{"formula": "I4/mmm Ca2ZnN2(001) on Fd-3m Gd2Ti2O7(100)", "xc": "r2SCAN+rVV10", "work of separation [J/m²]": 1.63, "shortest distance across [Å]": 1.82, "interface dipole [eV]": -1.94}
{"formula": "Im-3m W(110) on P63mc AlN(11-20)", "xc": "r2SCAN+rVV10", "remark": "this method failed a lab check: work of separation", "work of separation [J/m²]": 2.53}